Task: estimate the r2SCAN+rVV10 result for palladium telluride (Pd2Te3) [R-3m].
Answer: volume-specific absorption cross-section σ_abs/V of a small sphere in H₂O (400–700 nm) 16 μm²/μm³ and volume-specific absorption cross-section σ_abs/V of a small sphere in H₂O (700–1350 nm) 2.3 μm²/μm³

Task: estimate the r2SCAN+rVV10 result for BaRhBi [C2/m].
Answer: Im ε_inter at ħω = 0.5 eV 15, Im ε_inter at ħω = 0.75 eV 18, Im ε_inter at ħω = 1 eV 27, Im ε_inter at ħω = 1.25 eV 22, Im ε_inter at ħω = 1.5 eV 18 and Im ε_inter at ħω = 2 eV 13

Q: What does r²SCAN give for CaAgAs [P63/mmc]?
A: The mean net atomic charge of Ca from Bader analysis is 1.46 e, the mean net atomic charge of Ag from Bader analysis is -0.28 e and the mean net atomic charge of As from Bader analysis is -1.18 e.

Task: estimate the r2SCAN shifted to the HSE06 gap result for bismuth tantalum oxide (Bi4Ta2O11) [P-1].
Answer: n (λ = 589 nm, E at 40° to c) 2.38, n(589 nm) at 7° from the b axis 2.40 and principal refractive index at 589 nm (41° from a) 2.42

Task: estimate the r2SCAN+U result for chromium uranium vanadium oxide (Cr2UVO8) [Cmmm].
Answer: magnetic polarization J 0.62 T

Task: estimate the r²SCAN result for intermetallic BaMg3Ga2 [Immm].
Answer: mean net atomic charge of Ba from Bader analysis 1.11 e, mean net atomic charge of Mg from Bader analysis 1.37 e and mean net atomic charge of Ga from Bader analysis -2.61 e

Q: What does r2SCAN+rVV10 give for C22H32CoN2O10 [P1]?
A: The average Bader volume of N is 8.7 Å^3, the average Bader volume of H is 5.2 Å^3, the average Bader volume of Co is 9.6 Å^3, the average Bader volume of C is 8.9 Å^3 and the average Bader volume of O is 16.2 Å^3.

Task: estimate the r²SCAN result for Ba8Pd2PtAu [P2/m].
Answer: formation energy from the elements -0.55 eV atom⁻¹

Task: estimate the r²SCAN result for intermetallic Ni3RuPt12 [P4/mmm].
Answer: formation energy from the elements -0.06 eV atom⁻¹

Q: What does r²SCAN give for intermetallic Mg3Ga8Al3 [Immm]?
A: The gallium 4s density of states at the Fermi energy per eV per gallium atom is 0.11, the gallium 4p density of states at the Fermi energy per eV per gallium atom is 0.29 and the aluminum 3p density of states at the Fermi energy per eV per aluminum atom is 0.20.

Task: estimate the r2SCAN+rVV10 result for CsNiPS4 [I4/mcm].
Answer: ΔE_hull 48 meV/atom, cohesion energy 3.81 eV atom⁻¹ and density 2.78 g/cm³

Q: What does r2SCAN shifted to the HSE06 gap give for RbCrP2S7 [C2]?
A: The direct-transition absorption onset at α = 1 × 10⁴ cm⁻¹ is 3.14 eV, the calculated optical absorption onset relative to Eg is 0.06 eV, the direct-transition absorption onset at α = 10 × 10⁴ cm⁻¹ is 3.50 eV, the direct absorption coefficient at 589 nm is 0.00 per μm and the ideal solar conversion efficiency of a 0.5 micron thick PV cell without phonon-assisted absorption is 3.1 %.